GLLB-SC predicts that anatase titanium dioxide has an electron band mass of 0.80 m_e. As measured, it has an electron mass of 1 m_e (anatase, approximate).
SCAN predicts that In6CrO12 [R-3] (remark: doubtful) has an electron band mass of 2.06 m_e.
DFT-PBEsol predicts that Ga5P2As2Sb [I-4m2] has an electron band mass of 0.05 m_e.
DFT-PBEsol predicts that InScZnO4 [R3m] has an electron band mass of 0.26 m_e.
DFT-PBEsol gives Sr3ZrTi2O9 [P-3m1] (+1.5% shear strain between [11-20] and [0001]) an electron band mass of 0.58 m_e.
DFT-PBE predicts that Mg2TiGeO6 [R3] has an electron band mass of 1.35 m_e.
DFT-PBEsol predicts that Pb6S5Se [C2/m] (+3% biaxial strain in the (001) plane, other dimensions held) (remark: doubtful: the gap is so narrow that the bands may be inverted) has an electron band mass of 0.14 m_e.
PBE+D3(BJ) predicts that In3Ga2AlN6 [P3m1] (remark: doubtful: the gap is so narrow that the bands may be inverted) has an electron band mass of 0.08 m_e.
PBE+D3(BJ) gives In4TeSe2S [R3m] (-2.25% biaxial strain in the (0001) plane, other dimensions held) an electron band mass of 0.08 m_e.
DFT-PBEsol predicts that a freestanding sheet of Sc6SSe4Te4 (remark: doubtful: the gap is so narrow that the bands may be inverted) has an electron band mass of 0.49 m_e.
DFT-r2SCAN gives ScLuBiAlO6 [R3] an electron band mass of 1.13 m_e.
DFT (LDA) gives SnSi3C4 [P-43m] an electron band mass of 0.47 m_e.